| formula | symmetry | case | method | remark | result |
|---|---|---|---|---|---|
| (101) surface of α-cristobalite SiO2 with 4.9 Q³ silanols per nm² | - | reaction O-SiH2(NHtBu)* + iPrOH → O-SiH2(OiPr)* + tBuNH2 (co-reactant's ligand exchange; following O-H* + SiH2(NHtBu)2 → O-SiH2(NHtBu)* + tBuNH2; the grafted Si is bonded to one O of the surface), simulation box cross-sectional area: 1.63 nm2 | r2SCAN+rVV10 | charges from the smooth valence density | Bader charge on the reacting Si atom in the transition state 2.93 e; Bader charge on the reacting N atom in the transition state -1.46 e |
| Si3H8 adsorbed on Si-terminated tetragonal MoSi2(112) precovered with 3.6 (Cp) per nm² | - | 1.65 nm² cell | rev-vdW-DF2 | the search may have missed a lower arrangement of the layer | net atoms-in-molecules (AIM) charge of the adsorbate 0.00 e; ΔΦ (after minus before adsorption) 0.03 eV; maximum harmonic vibrational wavenumber of the adsorbate 2176 cm⁻¹ |
| the second transition state in the aqueous oxidation of the Ge-Ge bond of Ge(GeH3)(OH)2-GeH3 (a cluster model of germanium) by H2SO5 | - | 3 further explicit waters, etchant at 1 mol/L, its parts already together, multistep oxidation; at this point: 2 Ge-O bonds form, Ge-Ge breaks, O-O breaks and 2 H transfers | B3LYP-D4/C-PCM | - | interatomic distance r(Ge-Ge) for the bond to the departing group 2.571 Å; imaginary frequency magnitude 512 cm⁻¹; incipient Ge–O bond length 3.090 Å; bond angle between the attacking and departing groups 98 deg |
| SiHCl3* → SiCl3* + H* on Cl-precovered Ni/Si-terminated NiSi(111) (6.9 Cl/nm²) | - | slab area 1.16 × 10⁻¹⁴ cm² per cell | harmonic transition-state theory on optB88-vdW//rev-vdW-DF2 | the same calculation in rev-vdW-DF2 missed its lab check on clean surfaces' barriers; the barrier may be too high, as the path starts above the reactants' lowest state; the layer rearranges into a higher form than its reference, and a lower one may exist; may be too fast, as any rise to the separated fragments isn't counted | log10 k_f(200 °C) in s⁻¹ -0.5; log10 k_f(300 °C) in s⁻¹ 1.6; log10 k_f(400 °C) in s⁻¹ 3.2; decadic logarithm of the reactive sticking coefficient at 300 °C in the absence of blocking by the layer -10.1 |
| Cr-segregated Mo(110)/3C-SiC(111) coincidence interface, Si-terminated | - | 0.84 nm² of interface per solute atom, surface cell ratio 6:5, relative rotation 19.5°, residual SiC strain 2.3% / 0.2% | RPBE | the same calculation in r2SCAN missed its lab check; an idealized interface, with no sites tried inside the SiC; includes a transfer of charge that parted faces wouldn't have | Rice-Wang ΔW_sep per solute, solute retained on the cleaved SiC surface (< 0 embrittling) -0.28 eV |
| diffusion of the interstitial Al along the Σ13 (510)[001] symmetric tilt grain boundary in rock-salt TiN | - | - | DFT (r2SCAN) | not checked against measurements | segregation energy relative to the same defect in bulk TiN (negative = favourable) -8.42 eV |
| fcc Cu symmetric tilt Σ5 (310)/[001] GB with La solute | - | solute at the most compressed Cu site of the GB, 1 atom per 0.81 nm² | DFT (r2SCAN) | this method missed its lab check; the solute relaxes over 1 Å off that site | dopant or impurity segregation energy, bulk Cu substitutional site as zero (negative if trapped) -1.56 eV |
| GaP | F-43m | (111) surface, 18.9 Å slab, relaxed in the 1×1 cell, cut between atomic planes 2.36 Å apart, with Ga outermost on one side and P on the other, on the side cut with P outermost, for the Ga atom 0.66 Å below the outermost atom | DFT (r2SCAN) | may depend on the slab's thickness | out-of-plane displacement Δz from the bulk site (positive outward) 0.07 Å; magnitude of the lateral shift from the unrelaxed bulk position 0.00 Å; Bader charge 0.89 e; minimum Ga-P distance 2.322 Å; atomic magnetic moment 0.00 μB |
| a single Ti adatom at an A step (with a square microfacet) of Ag(111) | - | - | r2SCAN+rVV10 | the adatom is metastable, as it's lower once it enters or rearranges the surface | minimum Ag distance at the step's foot 2.76 Å; Bader charge at the foot of the step 1.01 e; Hirshfeld local magnetic moment magnitude at the bottom of the step 2.13 μB |
| monoclinic zirconium(IV) oxide | #14 | selenium atom occupying an oxygen lattice site (SeO), charge +1, spin 1/2, on the O site with 3 Zr at a mean 2.09 Å, about C1 symmetry, nucleus: O with 4 Zr at 2.14 to 2.36 Å, 2.96 Å from the atom with the most spin | hybrid DFT (HSE06) | this charge is never the stable one | isotropic hyperfine interaction with the oxygen-17 nucleus -9.34 MHz; anisotropic ¹⁷O hyperfine coupling constant b (A∥ = a + 2b) -2.71 MHz; electric quadrupole interaction constant eQV_zz/h of O-17 -0.91 MHz; EFG asymmetry parameter η 0.73; local spin population from Voronoi analysis 0.018 electrons; PAW-sphere s spin population of the atom 0.001 electrons |
| elementary reaction Ta(CH3O)5(NH2)* + H* → Ta(CH3O)4(NH2)* + CH3OH* on ε-TaN(10-11) with N termination | - | - | harmonic transition-state theory on optB88-vdW//rev-vdW-DF2 | the same calculation in rev-vdW-DF2 missed its lab check on barriers; a bond is so stretched that an adsorbate may be little more than its pieces | log10 of the site-normalized backward rate constant in s⁻¹ at unit coverages, 300 °C -5.1 |
| ordered Hf0.5Zr0.5O2 | #7 | tungsten atom occupying a hafnium lattice site adjacent to a hafnium-site vacancy (WHf–VHf), polar orthorhombic phase, Hf and Zr in alternate (001) planes, charge -3, spin 1/2, about C1 symmetry, nucleus: Zr with 7 O at 2.03 to 2.26 Å, 3.42 Å from the atom with the most spin | r2SCAN on HSE06 geometries | hardly checked against measurements for such a metal; the isotropic part lacks core polarization; in a test radical the isotropic part was over 25% off the all-electron value | ⁹¹Zr anisotropic hyperfine coupling constant b (A∥ = a + 2b) -0.60 MHz |
| ZnS (zinc monosulfide) | #186 | wurtzite phase, under pure shear stress on the (0001) plane in the [1-100] direction | DFT (r2SCAN) | - | minimum Zn–S distance at maximum stress among atoms that are neighbors in the unstrained crystal 2.3 Å; longest Zn-S distance at maximum stress among pairs that are neighbours in the undeformed lattice 2.49 Å |
| B3-type Al0.75Sc0.25N with cation-site occupancies of 4.17% Ca and 4.17% Hf | - | 0 GPa, Al32Sc12Hf2Ca2N48 quasirandom supercell, single configuration | DFT-LDA | not checked against measurements | a 4.513 Å |
| V_O defect in the interface region of a-HfO2 on a-SiO2, interface model 2 | - | 1.0 Å into the amorphous HfO2 from interface 1, total charge 0, reaction: the O vacancy + H2 → 2 H on its cations | HISS + transition-state theory with a kT/h prefactor | one path at one site in one model; the H2 is bound to the site; not checked against measurements | log10 k_r (s⁻¹, ZPE-corrected, T = 125 °C) -5.8; log10 k_r (s⁻¹, ZPE-corrected, T = 400 °C) 2.1 |
| chemisorbed atomic O layer on the Ru(10-11) surface | - | 15.1 × 10¹⁴ O atoms/cm² | rev-vdW-DF2 | this method missed its lab check on pure metals | mean E_ads per O from H2O(g) with release of H2(g), negative for exothermic adsorption 0.27 eV |
| elementary step Ti(C6H6)2* → Ti(C6H6)* + C6H6* on Ti5Si3(0001) with mixed Si/Ti termination | - | - | harmonic transition-state theory on rev-vdW-DF2 | this method missed its lab check on barriers | log10 k_f(200 °C) in s⁻¹ 6.0; log10 k_f(300 °C) in s⁻¹ 7.3; log10 k_f(400 °C) in s⁻¹ 8.2; log10 of the reactive sticking probability at 300 °C 0.0 |
| O-deficient site (V_O) with added H close to the a-HfO2/a-Al2O3 interface | - | 0.9 angstroms inside the HfO2 (amorphous) from interface 1 | HISS | one site in one model; the defect moves or rebonds away from this site; a lower structure may be missing; the passivant doesn't stay bonded at the defect; includes a wider rearrangement of the stack; not checked against measurements | reaction energy of passivation with H2 as the atomic reservoir, E_F at midgap of amorphous HfO2 (negative if exothermic) -0.45 eV |
| amorphous indium gallium oxide with an atomic In:Ga ratio of 1:1 | - | Ga atom (bonded to 4 O; 3.70 Å from the defect) at an O vacancy (charge 0; the missing O was bonded to 3 Ga; nearest metals Ga at 1.4 Å, Ga at 1.9 Å, Ga at 2.3 Å, In at 3.4 Å and Ga at 3.7 Å) | DFT (r2SCAN) | not checked against measurements; a learned potential made the glass; with the core hole its sign may differ | initial-state Ga 1s core-level binding energy shift relative to the Ga average in the defect-free film -0.16 eV; defect-induced initial-state shift in the Ga 1s binding energy of the same atom -0.02 eV |
| amorphous multicomponent oxide with In, Ga and Zn cations in a mole ratio of 1:1:4 | - | Zn atom (bonded to 5 O; to 4 O without the defect; 3.79 Å from the defect) at an O vacancy with one H 4.2 Å away (charge -1; as H on metal; the missing O was bonded to 1 In and 3 Zn; the metals nearest to the vacant site are Ga at 1.5 Å, In at 1.8 Å, Zn at 2.5 Å, Zn at 2.6 Å and Zn at 3.3 Å) | DFT (r2SCAN) | such values missed their lab check; a learned potential made the glass; metals trap two of the electrons, and in HSE06 such forms are almost never as stable as charge +1 | QCC C_Q for Zn-67 15.7 MHz; EFG asymmetry parameter η 0.52 |
| amorphous Al2O3 bearing 7.2 OH groups per square nanometer | - | C atom (bonded to 3 H and Hf) of intact adsorbed Hf(MeCp)2Me(OMe), at a coverage of 0.45/nm² | r2SCAN on r2SCAN+rVV10 geometries | one small patch, and a learned potential made the glass; the surface is metastable, as it has a lower form; a bond of the surface opens | net Bader charge of the carbon atom in the ground state -0.46 e; net Bader charge of the core-ionized carbon atom, core-hole charge included -1.20 e; core-hole-induced increase in the adsorbate's Bader electron count (overestimates CT) 0.08 |
| H3PO4-mediated hydrolysis of the Si-O bond in the Si(CH2SiH3)(OH)2-OSiH3 cluster (low-k film or silane monolayer model) in aqueous solution | - | with 3 extra explicit water molecules and 1 M etchant, via an associative route | PBE0-D3(BJ)/SMD//B3LYP-D4 | this method missed its lab check | largest free energy barrier at 25 °C measured from the reactants or any preceding minimum 94.7 kJ/mol; log10 of the pseudo-first-order Eyring rate constant per bond in s⁻¹ at 25 °C and 1 mol/L etchant -3.8 |
| clean Si0.75Ge0.25(001) with the 2×1 reconstruction | - | gain peak (mostly the Si-H stretch of SiH bonded to three Si) in the infrared difference spectrum (after less before, reacting groups only, field normal to the surface, 20 cm-1 line width) of the step AsH3(g) → AsH2* + H* (at the two atoms of one dimer (bare Si and bare Si)), computational cell 2.4 nm² in area | r2SCAN+rVV10 | the product may have lower forms | harmonic frequency ω 2160 cm⁻¹ |
| Σ5 (210)[001] symmetric tilt coincidence-site-lattice boundary in CsCl-type RuAl with Cu occupying the Al site | - | 1 solute atom per 1.19 nm² | DFT (r2SCAN) | not checked against measurements | minimum segregation energy over all sites, relative to a substitutional site in bulk RuAl (negative if bound) -0.51 eV |
| O_i point defect near the interface of a-HfO2 on a-In2O3 | - | 2.3 Å deep in the a-In2O3 layer measured from interface 2, with bonds to 1 In and 1 O when charged +2, and to 3 In when charged -2 | hybrid DFT (HSE06) | one site in one model; the defect moves or rebonds away from this site; its depth differs with its charge | net spin magnetic moment in charge state -1 1 μB; shortest bond distance from the O atom, to a neighbouring In, charge state -1 2.096 Å; IAO atomic charge of O for the defect in charge state -1 -0.71 e; Hirshfeld spin population of the most spin-polarized atom, O, charge state -1 0.57 μB |
| the reaction SiH3Cl* → SiH2Cl* + H* on Si-terminated CoSi2(111) precovered with 6.3 CH2CHCH2 per nm² | - | 1.12 nm² cell | harmonic transition-state theory on RPBE//rev-vdW-DF2 | the surface itself rearranges; the barrier may be too high, as the path starts above the reactants' lowest state; the layer rearranges into a higher form than its reference, and a lower one may exist; the search may have missed a lower arrangement of the layer; a lower path may have been missed; DFT didn't follow the whole path; the reactant is unbound in this method, so this means little | log10 k_f(200 °C) in s⁻¹ -18.2; log10 k_f(300 °C) in s⁻¹ -13.1; log10 k_f(400 °C) in s⁻¹ -9.6 |
| 4H-carborundum | - | silicon-site vacancy adjacent to an oxygen interstitial defect (V(Si)–O(i)), cubic-like Si lattice site (k), N↑ − N↓ = 1 at charge -1 and 0 at charge -2 (moments in μB), local-minimum but not lowest-energy structure at charge -1 | HISS | the same atoms are lower as another defect; this method missed its lab check | charge-state transition level (1−/2−) referenced to the VBM 3.00 eV; charge-state transition level (1−/2−) under the CBM 0.68 eV |
| reaction Pt(CH3)2(cod)(g) + 10 NH3(g) → Pt(s) + 10 HCN(g) + 19 H2(g) | - | cod: 1,5-cyclooctadiene | r2SCAN+rVV10//rev-vdW-DF2 | this method missed its lab check, putting depositions too far uphill | ZPE-uncorrected reaction energy (electronic energies only) 24.82 eV; reaction Gibbs energy at 200 °C with all gaseous species at partial pressures of 1 bar 9.03 eV; reaction Gibbs energy at 300 °C with all gaseous species at partial pressures of 1 bar 6.63 eV; reaction Gibbs energy at 400 °C with all gaseous species at partial pressures of 1 bar 4.18 eV |
| (0001) face of beta-Si3N4 bearing 6.0 NH2 and 6.0 NH species per square nanometre | - | N atom (in a molecule with no bond to the surface; bonded to 2 C and Ta; one of 3 alike) of intact adsorbed Ta(NtBu)(NEt2)3, at a coverage of 0.67/nm² | HSE06 ΔSCF on r2SCAN+rVV10 geometries | its lab check passed, but had no case like this | N 1s BE (vs. E_vac of the adsorbate-free surface, one-point calibration to experiment) 402.09 eV; N 1s binding energy shift relative to the substrate peak 1.66 eV |
| GaAs (gallium monoarsenide) | #216 | Sn on Ga's site at the As core of the Lomer edge dislocation, Burgers vector 1/2⟨110⟩, line along ⟨110⟩, glide plane (001), core structure: 5/7 ring, one defect per 16.0 Å of line | HSE06 on r2SCAN geometries | not checked against measurements; the crystal between the cell's cores is strongly sheared | equilibrium charge state q at the dislocation core for E_F = E_VBM + 47% of E_g 1 e; stable q (bulk site, E_F 47% of the way from VBM to CBM) 1 e |
| complex of InCl2 with GeH3Cl produced in the gas-phase abstraction reaction between InCl3 and GeH3 | - | 2S+1 = 2 | ωB97X-D3(BJ) | - | S_rel (298 K, 1 bar, separated reactants as zero) -130.7 J/(mol K); Hirshfeld fragment charge (first reactant) -0.26 e; fragment spin population of reactant 1 0.99 |
| amorphous multicomponent oxide with In, Ga and Zn cations in a mole ratio of 2:3:1 | - | O atom (neighbours Ga at 1.84 Å (which has 5 O), Ga at 1.86 Å (5 O), Zn at 1.94 Å (5 O)), quenched structure 1, no defects, broadening of 1 eV, energy axis shifted so the ZnO peak matches experiment | LAK with a full core hole on r2SCAN geometries | not checked against measurements; a learned potential made the glass | X-ray absorption cross-section σ at O K-edge peak 1 of 4 1.23 Mb; O K-edge XAS peak cross-section (peak 2 of 4) 0.76 Mb; photoabsorption cross-section σ at the 3rd of 4 O K-edge peaks 0.67 Mb; peak absorption cross section σ_peak at the oxygen K edge (4th peak out of 4) 0.48 Mb |